Simulation summary

When CsRbH2Cl4 in I422 (at 1 GPa) is calculated with HSE, the calculated lowest direct band-gap energy E_dir is 6.817 eV.
We ran PET-OMat-S+D3(BJ) (machine-learned potential) on SbP3Se6 in P2_1/m, monoclinic (remark: without LO-TO splitting) and found that its ω_max(Γ) is 355 cm-1.
When Ba2LaTaO6 in R-3, rhombohedral is calculated with MACE-MPA-0 (machine-learned potential), the V/N is 16.6 A^3/atom.
We ran LDA+U on SrVF6 in R-3m (spins ferromagnetic) and found that its max. atomic spin moment m_s is 0.962 μB.
We ran SevenNet-0 (machine-learned potential) on SrSbVO5 in P-1, triclinic (ε_biax = -1% in the (100) plane) and found that its elastic strain energy is 0.575 meV/atom and its average in-plane stress (tensile positive) is -0.577 GPa.
When TaNb2Ni2Al7 in Cm, monoclinic (+3% [010] uniaxial strain) is calculated with BEEF-vdW, the D(E) averaged from about 0.4 eV below to about 0.4 eV above E_F is 0.643 states/eV per atom, the elastic strain energy is 9.485 meV/atom and the axial stress under uniaxial loading (tensile positive) is 6.555 GPa.
We ran GGA-PBEsol on Ta5WCo6 in Immm, orthorhombic and found that its bulk modulus K is 252 GPa.
When ZrSn5Ga2O2 in Amm2 is calculated with GGA-PBEsol, the E_f is -0.54 eV/atom.
We ran r²SCAN on Ni3HgAlGa in Pmmm, orthorhombic and found that its lattice constant a is 2.935 angstrom, its b is 5.752 angstrom, its cell length c is 9.226 angstrom, its crystallographic density D_x is 10.09 g/cc, its average nearest-neighbor distance is 2.502 angstrom and its min. Ga–1NN distance is 2.431 angstrom.
When YScIn2N4 in R3m, rhombohedral (ε_biax = +1% in the (0001) plane) is calculated with MACE-MPA-0 (machine-learned potential), the elastic strain energy is 2.854 meV/atom and the average in-plane stress (tensile positive) is 3.429 GPa.
We ran HSE on Li5NBr2 in Immm, orthorhombic (ε_biax = -1.5% in the (001) plane) and found that its V/N is 16.8 A^3/atom.
When MnSeO4 in Cmcm is calculated with r²SCAN, the lattice constant a is 5.574 angstrom, the b is 8.352 angstrom, the cell length c is 6.774 angstrom, the crystallographic density D_x is 4.169 g/cc, the average nearest-neighbor distance is 1.727 angstrom and the min. O–1NN distance is 1.639 angstrom. In experiments on it, the density is 4.175 g/cm³ (α, NiSO4 type, X-ray density).
When Cu2In4AsPSe4 in C222, orthorhombic is calculated with DFT-LDA (remark: doubtful: it includes the strain energy of another functional's geometry), the E_f is -0.33 eV/atom.
When TiCo3Al2 in P4/mmm, tetragonal is calculated with BLYP (remark: doubtful: it includes the strain energy of another functional's geometry), the E_f is -0.52 eV/atom.
We ran HSE on Ca2ZnAsSb in Cmc2_1, orthorhombic and found that its crystallographic density D_x is 4.404 g/cc, its average nearest-neighbor distance is 2.799 angstrom, its lattice constant a is 4.381 angstrom, its b is 16.98 angstrom, its cell length c is 6.940 angstrom and its average distance from the Ca site to its first coordination shell is 3.321 angstrom.
We ran mTASK on C4H10 in P21/c (at 4 GPa) and found that its calculated lowest direct band-gap energy E_dir is 11.98 eV.